First-principles data

According to r²SCAN+rVV10//rev-vdW-DF2, CH3NH2 adsorbate on the silicon-terminated (112) face of tetragonal-phase WSi2 (remark: the same calculation in rev-vdW-DF2 missed its lab check) has an adsorbate binding energy (negative = attractive) of -1.46 eV and a formation energy w.r.t. CH4(g) + NH3(g) + H2(g) of -0.31 eV. According to r²SCAN+rVV10, the reaction O-Ru(C5H5)* + HCOOH → O-Ru(O2CH)* + CpH (co-reactant's ligand exchange; following O-H* + RuCp2 → O-Ru(C5H5)* + CpH; the grafted Ru is bonded to one O and one OH of the surface) on α-cristobalite SiO2(101) terminated by 4.9 non-geminal single silanol groups per nm² (1.63 nm² surface cell) (remark: not checked against measurements; other bonds change too) has a reaction energy after desorption of the gaseous product, relative to the separated reactants of 1.62 eV.